First-principles data

We ran optPBE-vdW on a (110) slab of Y₄RuPt₃ (P4/mmm) (4.8 Å film) (remark: doubtful: it includes the strain energy of another functional's geometry) and found that its surface energy is 1.22 J/m2.